DFT results

Task: estimate the r²SCAN+rVV10 result for C14H10CdN2O5 (space group P2/c).
Answer: band-gap shift per unit pressure -62.3 meV/GPa, computed band gap volume deformation potential 0.87 eV, computed slope of the minimum direct gap vs. ln(V/V0) 0.87 eV and bulk modulus under hydrostatic loading 13.9 GPa

Task: estimate the r²SCAN+U result for BaEr2CoO5 (space group Immm) (remark: 4f levels left out; 4f moments left out).
Answer: band-gap shift per unit pressure -27.2 meV/GPa, computed band gap volume deformation potential 4.05 eV, computed slope of the minimum direct gap vs. ln(V/V0) 3.76 eV, d(log moment)/d(log volume) 0.06 and bulk modulus under hydrostatic loading 149 GPa